Calculated properties

- BiSnF5 (C2/c): PBEsol+D3(BJ) (remark: doubtful: it includes the strain energy of another functional's geometry) enthalpy of formation -2.27 eV atom⁻¹
- WYF6 (Fm-3m): OFR2 enthalpy of formation -2.77 eV atom⁻¹
- InAgSSe (I2_12_12_1): PET-OMat-S (machine-learned potential) enthalpy of formation -0.43 eV atom⁻¹
- AlZnPt2Sr (I-4m2): PBEsol enthalpy of formation -0.79 eV atom⁻¹